| compound | space group | case | functional | remark | result |
|---|---|---|---|---|---|
| tetragonal TiNb2AuN | P4/mmm, no. 123 | - | r2SCAN meta-GGA | - | electric field gradient V_zz at Au -6.42 ×10²¹ V/m²; electric field gradient asymmetry η at the gold nucleus 0.00; unsigned quadrupole coupling constant (QCC) of Au 84.9 MHz; highest zero-field quadrupole resonance frequency of the Au nuclei 42.5 MHz |
| rhombohedral Mg4PtAu | R-3m, no. 166 | 197Au Mössbauer resonance | r2SCAN meta-GGA | - | Au quadrupole splitting 0.10 mm/s; electric field gradient V_zz at Au 0.95 ×10²¹ V/m²; electric field gradient asymmetry η at the gold nucleus 0.00 |
| LaEu2PdPt2Pb3 | Amm2 | - | r2SCAN meta-GGA | - | electric field gradient V_zz at Pt 35.5 ×10²¹ V/m²; electric field gradient asymmetry η at the platinum nucleus 0.22 |
| NZP-type SrZr4(PO4)6 | - | Nb(Zr) defect, site 6c at 0 0 0.36, in the growth that favours it most | r²SCAN with HSE06 band edges | - | defect formation energy at the valence band maximum (q = +1) -3.64 eV; defect formation energy at the valence band maximum (q = 0) 0.59 eV; defect formation energy at the valence band maximum (q = -1) 5.85 eV; defect formation energy at the valence band maximum (q = -2) 12.05 eV |
| orthorhombic Hf2N2S | Immm, no. 71 | mobile electrons | HSE06 + SOC | - | maximum PF/τ at 300 K with a Seebeck coefficient of at least 100 μV/K in magnitude 13 ×10¹⁰ W/(m K² s) |
| KPt4B4 | I4/m | - | r2SCAN meta-GGA | - | electric field gradient V_zz at Pt -14.6 ×10²¹ V/m²; electric field gradient asymmetry η at the platinum nucleus 0.04 |
| FeIr2 | Cmcm | - | r²SCAN + SOC | - | MAE per unit volume 1.74 MJ/m³; magnetocrystalline anisotropy (MCA) 0.44 meV per magnetic atom |
| triclinic CuTeF6 | P-1, no. 2 | - | r2SCAN meta-GGA | - | dE_g/dP 125 meV/GPa |
| tetragonal La2Ir3AuSn4 | P-4m2, no. 115 | - | r2SCAN meta-GGA | - | electric field gradient V_zz at Au 6.43 ×10²¹ V/m²; electric field gradient asymmetry η at the gold nucleus 0.00 |
| beta1-K2ThF6 | - | valence-band holes | HSE06 + SOC | The holes are so heavy that they may hop rather than move in bands, which the calculation assumes | Seebeck coefficient α for a doping density of 1e+18/cm³ at 600 K 824 uV/K; Seebeck coefficient α for a doping density of 1e+19/cm³ at 600 K 626 uV/K; Seebeck coefficient α for a doping density of 1e+20/cm³ at 600 K 427 uV/K; Seebeck coefficient α for a doping density of 1e+21/cm³ at 600 K 229 uV/K |
| trigonal Zr2MnZn6 | P-3m1, no. 164 | - | r²SCAN + SOC | - | orbital magnetic moment of zirconium with spins along [−0.05 −0.11 1] -0.004 μB; orbital magnetic moment of manganese with spins along [−0.05 −0.11 1] 0.003 μB; orbital magnetic moment of manganese with spins along the a axis 0.002 μB |
| tetragonal Ti4WPd3 | P4/mmm, no. 123 | - | r²SCAN + SOC | - | MAE per unit volume -0.091 MJ/m³; magnetocrystalline anisotropy (MCA) -0.036 meV per magnetic atom |
| tetragonal CeSnOS2 | P4/nmm, no. 129 | - | r2SCAN meta-GGA | - | electric field gradient V_zz at Sn -6.54 ×10²¹ V/m²; electric field gradient asymmetry η at the tin nucleus 0.00; electric field gradient V_zz at O 0.78 ×10²¹ V/m²; electric field gradient asymmetry η at the oxygen nucleus 0.21; unsigned quadrupole coupling constant (QCC) of O 0.485 MHz; highest zero-field quadrupole resonance frequency of the O nuclei 0.144 MHz |
| Hf2ZrIr | P4/mmm | 193Ir Mössbauer spectrum | r2SCAN meta-GGA | - | Ir quadrupole splitting -1.92 mm/s; electric field gradient V_zz at Ir -12.4 ×10²¹ V/m²; electric field gradient asymmetry η at the iridium nucleus 0.00 |
| perovskite ZnGeO3 | Pnma, no. 62 | valence-band holes | HSE06 + SOC | - | Seebeck coefficient α for a doping density of 1e+18/cm³ at 600 K 813 uV/K; Seebeck coefficient α for a doping density of 1e+19/cm³ at 600 K 615 uV/K; Seebeck coefficient α for a doping density of 1e+20/cm³ at 600 K 417 uV/K; Seebeck coefficient α for a doping density of 1e+21/cm³ at 600 K 223 uV/K |
| thiospinel CoRh2S4 | Fd-3m, no. 227 | neutral Vac(Rh) defect, Rh-rich | r2SCAN meta-GGA | ends as Co on Rh's site beside a vacancy of Co | formation energy E_f 2.15 eV |
| SrAgBi | P63/mmc | holes | r²SCAN + SOC | The undoped crystal's own electrons and holes change the coefficient by 10 μV/K or more up to 10¹⁹ per cm³ at 300 K, up to 10²⁰ at 600 K and up to 10²⁰ at 900 K, and the second set's often at heavier doping and lower temperature too. Those values, of which some even have their sign reversed, hang on the overlap, and on giving electrons and holes the same relaxation time. r2SCAN can close a real gap | Seebeck coefficient α for a doping density of 1e+19/cm³ at 300 K -31 uV/K |
| Ti/InGaAs2(110) stack | - | - | r²SCAN with HSE06 band edges | this method failed a lab check: a barrier's change between two contacts on one III–V crystal; this method failed a lab check: a barrier's change between two nitrides or other such compounds on Si or Ge | Schottky barrier Φ_n -0.23 eV; Schottky barrier Φ_p 0.75 eV |
| monoclinic Ba3O2Cl | C2/m, no. 12 | - | r²SCAN+rVV10 | - | mean atomic volume 31.8 Å³/atom |
| rutile HfO2 | P42/mnm | N on O's site, in the growth that favours it most | r²SCAN with HSE06 band edges | further charges may be stable | defect formation energy at the valence band maximum (q = 0) 2.44 eV; defect formation energy at the valence band maximum (q = -1) 4.35 eV |
| triclinic Y2Co(SO4)2(TeO3)2 | P-1, no. 2 | at 300 K | r²SCAN+U | - | median velocity of phonons carrying heat along the best-conducting direction 2.0 km s⁻¹; τ_median of heat carriers along the axis of largest κ 6.4 ps |
| tetragonal MgIr2Al | P4/mmm, no. 123 | 193Ir Mössbauer resonance | r2SCAN meta-GGA | - | Ir quadrupole splitting 0.36 mm/s; electric field gradient V_zz at Ir 2.34 ×10²¹ V/m²; electric field gradient asymmetry η at the iridium nucleus 0.00 |
| hexagonal La3AgSnS7 | P63, no. 173 | mobile electrons | HSE06 + SOC | - | Seebeck coefficient α for a doping density of 1e+21/cm³ at 300 K -71 uV/K |
| MgSi0.625Ge0.375As2 | I-42d, no. 122 | randomly mixed alloy | HSE06 hybrid DFT | - | calculated bowing parameter b of the energy gap 0.01 eV |
| orthorhombic EuP6N12H4 | Fmm2, no. 42 | - | r²SCAN+U | - | paramagnetic Curie temperature θ_p 0.16 K |
| tetragonal Ba2GdNbO6 | I4/m, no. 87 | - | r²SCAN + SOC | - | MAE per unit volume -0.016 MJ/m³; magnetocrystalline anisotropy (MCA) -0.015 meV per magnetic atom |
| orthorhombic Nd3Ir | Pnma, no. 62 | - | r2SCAN meta-GGA | - | electric field gradient V_zz at Ir 20.9 ×10²¹ V/m²; electric field gradient asymmetry η at the iridium nucleus 0.59; unsigned quadrupole coupling constant (QCC) of Ir 412 MHz; highest zero-field quadrupole resonance frequency of the Ir nuclei 218 MHz |
| monoclinic TlCuOsO5 | C2/c, no. 15 | - | r²SCAN+U | - | electric field gradient V_zz at Os 25.8 ×10²¹ V/m²; electric field gradient asymmetry η at the osmium nucleus 0.21; unsigned quadrupole coupling constant (QCC) of Os 536 MHz; highest zero-field quadrupole resonance frequency of the Os nuclei 270 MHz |
| C16H18Au2Cl2S2 | P21/c | - | r²SCAN+rVV10 | - | electric field gradient V_zz at Au -50.1 ×10²¹ V/m²; electric field gradient asymmetry η at the gold nucleus 0.13; unsigned quadrupole coupling constant (QCC) of Au 662 MHz; highest zero-field quadrupole resonance frequency of the Au nuclei 332 MHz |
| La2PtCuZn4 | Amm2 | - | r2SCAN meta-GGA | - | electric field gradient V_zz at Pt 43.9 ×10²¹ V/m²; electric field gradient asymmetry η at the platinum nucleus 0.05 |
| tetragonal Fe2TiIn | P4/mmm, no. 123 | - | r²SCAN + SOC | - | MAE per unit volume 2.18 MJ/m³; magnetocrystalline anisotropy (MCA) 0.42 meV per magnetic atom; anisotropy field B_a 8.0 T; magnetic hardness parameter κ 2.41; theoretical (BH)_max 94 kJ/m³ |
| orthorhombic Na2HgSI2 | Cmcm, no. 63 | - | r²SCAN+rVV10 | - | unsigned quadrupole coupling constant (QCC) of Hg 658 MHz; highest zero-field quadrupole resonance frequency of the Hg nuclei 330 MHz |